compound	case	functional	remark	result
180° domain wall on (010) in ferroelectric orthorhombic Pca2_1 ZrO2 with Hf substituted for Zr at the wall	same tetragonal distortion in both domains, no polar-layer offset, q = 0, defect at nonpolar parent coordinates (0, 0, 0), 54 Å² of DW per defect, DW motion without O leaving its cation tetrahedron	HSE06 on r2SCAN+rVV10 geometries	not checked against measurements	Ea for the wall step through the defect, easier direction 0.036 eV; ΔE‡ of the domain-wall step through the defect, harder direction 0.070 eV; largest overall uphill energy for the domain wall to get past the defect, easier of the two directions 0.080 eV; overall energy barrier for the domain wall to pass the defect, harder direction 0.082 eV; domain-wall motion barrier without the defect, for the same wall area 0.041 eV
O in place of one Si atom in the top plane of the Mo/Si-terminated tetragonal MoSi2(110) surface	O relaxes off the site	BEEF-vdW on rescaled rev-vdW-DF2 geometries	the same calculation in rev-vdW-DF2 missed its lab check on pure metals	formation energy of substitutional O on the Si site relative to H2O(g) − H2(g) and Si(s) 0.05 eV; seg. energy (ref. like site at depth 4.5 Å, negative favors this site) -3.76 eV
α-cristobalite SiO2(101) surface with a single-silanol density of 4.9 nm⁻²	reaction O-Hf(OiPr)3* + H2O → O-Hf(OH)(OiPr)2* + iPrOH (co-reactant's ligand exchange; following O-H* + Hf(OiPr)4 → O-Hf(OiPr)3* + iPrOH; the grafted Hf is bonded to one O and one OH of the surface), surface supercell of 1.63 nm²	transition-state theory on HSE06-D3(BJ)//r2SCAN+rVV10	r2SCAN+rVV10 missed its lab check on barriers; the products lie above the transition state; the reference surface relaxed to a lower form	log10 of the reaction rate per free site in s⁻¹ from the gas at 1 Torr and 300 °C 4.8; log10 of the reaction rate per free site in s⁻¹ from the gas at 1 Torr and 400 °C 4.4; log10(k/s⁻¹) from the adsorbed state at 100 °C 7.8; log10(k/s⁻¹) from the adsorbed state at 200 °C 8.8; log10(k/s⁻¹) from the adsorbed state at 300 °C 9.4; log10(k/s⁻¹) from the adsorbed state at 400 °C 9.9
clean (111) surface of platinum	one impact of a neutral 14.3 eV Xe atom, approach at 45° from perpendicular, extrapolated incoming path passing two first-layer Pt atoms at 0.89 and 1.11 Å, target temperature 0 K, depth increasing inward from the highest host atom	r2SCAN molecular dynamics	one trajectory, not a mean	distance between the projectile and the closest atom at time 87.8 fs 1.95 Å; distance between the projectile and the closest atom at time 95.7 fs 2.10 Å; distance between the projectile and the closest atom at time 140.4 fs 3.18 Å; distance between the projectile and the closest atom at time 182.4 fs 3.53 Å; distance between the projectile and the closest atom at time 203.4 fs 3.85 Å; distance between the projectile and the closest atom at time 245.5 fs 4.74 Å
partially F-substituted Si(100)-(2×1) with one OH and one H per dimer and all OH on the same side of the row, 0.8 OH nm⁻² exchanged for F	reaction OH(surface) + 1/2 F2(g) → F(surface) + 1/2 O2(g) + 1/2 H2(g), cell area 1.18 nm²	HSE06//r2SCAN+rVV10	r2SCAN+rVV10 missed its lab check on metals	mean energy of reaction for building up this coverage from zero -0.64 eV
the aqueous half-reaction [SnF3(H2O)3]⁺ + 2 e⁻ ⇌ [SnF3]⁻ + 3 H2O	-	DLPNO-CCSD(T)/CBS//B3LYP-D4 plus ωB97M-V/SMD solvation with no outer waters and a literature proton hydration energy	the same calculation in ωB97M-V/SMD missed its lab check; the method's mean absolute error on like measurements is 0.29 V	standard electrode potential relative to the standard hydrogen electrode (SHE) 0.42 V
fluorine-terminated m-ZrO2(-111) with a F surface density of 18.0 nm⁻²	reaction Zr(CO)* + 4 F* → Zr vacancy + ZrF4(CO)(g) at a top Zr atom (originally bonded to already come out onto the surface, 6.4 Å from its site, and has 6 F), restructured surface, 1.33 nm² supercell	r2SCAN+rVV10	not checked against measurements; a state may be metastable; the surface has many rebuilt forms, and lower ones may exist; the surface is metastable, as it has a lower form	energy required for desorption of the etch product 2.77 eV
polar orthorhombic Hf0.5Zr0.5O2 with Ce substituting for 6.25% of the cations	coherently strained (001) film, -2% biaxial, disorder represented by one Hf15Zr15Ce2O64 quasirandom cell, single ferroelectric domain, 1-axis long, 3-axis parallel to the fluorite-referenced polarization	DFT-LDA	not checked against measurements	C11 457 GPa; C22 406 GPa; C33 421 GPa; C23 159 GPa; C13 159 GPa; C12 212 GPa